First-principles data

| formula | symmetry | case | observed | theory | result |
|---|---|---|---|---|---|
| rhombohedral LuYAl2O6 | No. 155 | at 1.5 GPa | - | PBE | electron effective mass 1.32 m0 |
| CuCd2GaTe4 | Cm | - | - | MACE-MPA-0 (machine-learned potential) | formation energy -0.36 eV/atom |
| fcc metallic silver | - | - | shear modulus 29 GPa (polycrystal, cast block, average over directions, torsion), Young's modulus 82.7 GPa (fcc), C11 129.8 GPa (fcc, single crystal, 100 K), C12 89.4 GPa (single crystal), C44 46 GPa (single crystal, 300 K) | GFN1-xTB (tight binding) | VRH shear modulus G 23.51 GPa; Young's modulus (Voigt–Reuss–Hill average) 65.95 GPa; C11 132.9 GPa; C12 103.2 GPa; C44 31.99 GPa |
| rhombohedral VInO3 | No. 161 | - | - | CHGNet 0.3.0 (machine-learned potential) | C11 136.9 GPa; C12 234.2 GPa; C13 117.0 GPa; C33 157.7 GPa; C44 -21.78 GPa |